Calculated properties

alpha-quartz SiO2 in P3221, Hf on Si's site next to interstitial Na, charge +1, atom: Hf with 4 O at 1.92 to 1.96 Å, part of the defect | HSE06 ΔSCF on r²SCAN geometries (remark: such values missed their lab check, which had only other elements; the frozen core may make Hf's shifts 10 to 20% too large) | Hf 4f core-level binding energy shift relative to substitutional Hf on the Si site in charge state 0: 0.91 eV
rutile germanium dioxide, scandium replacing germanium, charge-state-specific ground-state geometry | HSE06 hybrid DFT (remark: the supercell may bias an open shell's anisotropy; not checked against measurements) | P_min (q = 0), lowest principal value of the elastic dipole tensor Pij (P > 0 for expansion): 13.1 eV | intermediate eigenvalue of the elastic dipole tensor in charge state 0 (positive for lattice expansion): 14.8 eV | largest principal value of the elastic dipole tensor in charge state 0 (positive for lattice expansion): 19.9 eV